Crystal; Symmetry; System; Functional; Result
rhombohedral ScTi2TaC4 (01-18); R-3m; slab: large; learned potential, on a structure that it relaxed and DFT didn't; adsorption energy of H by a learned potential, on a structure that it relaxed and DFT didn't -1.23 eV
C11b niobium disilicide (110); -; slab: large; learned potential, on a structure that it relaxed and DFT didn't; adsorption energy of H by a learned potential, on a structure that it relaxed and DFT didn't -0.12 eV
Ni2CuP2; Cmcm; (010) surface, slab: large; learned potential, on a structure that it relaxed and DFT didn't; "adsorption energy of H by a learned potential, on a structure that it relaxed and DFT didn't -0.41 eV; adsorption energy of S by a learned potential, on a structure that it relaxed and DFT didn't -0.33 eV; adsorption energy of H less that of S by a learned potential, on a structure that it relaxed and DFT didn't -0.08 eV"
tetragonal W3Si (001); P4/nmm; -; learned potential, on a structure that it relaxed and DFT didn't; adsorption energy of H by a learned potential, on a structure that it relaxed and DFT didn't -0.46 eV
tetragonal Mn3FeZnAl3 (001); P4mm; slab: large; learned potential, on a structure that it relaxed and DFT didn't; "adsorption energy of H by a learned potential, on a structure that it relaxed and DFT didn't -0.38 eV; adsorption energy of N by a learned potential, on a structure that it relaxed and DFT didn't -1.52 eV; adsorption energy of H less that of N by a learned potential, on a structure that it relaxed and DFT didn't 1.14 eV"
cubic LiHf2S4 (100); Fd-3m; -; learned potential, on a structure that it relaxed and DFT didn't; "adsorption energy of H by a learned potential, on a structure that it relaxed and DFT didn't 0.29 eV; adsorption energy of S by a learned potential, on a structure that it relaxed and DFT didn't 0.72 eV; adsorption energy of H less that of S by a learned potential, on a structure that it relaxed and DFT didn't -0.43 eV"
tetragonal MgCo10Zn4Si5 (122); P4/m; slab: large; learned potential, on a structure that it relaxed and DFT didn't; adsorption energy of H by a learned potential, on a structure that it relaxed and DFT didn't -0.68 eV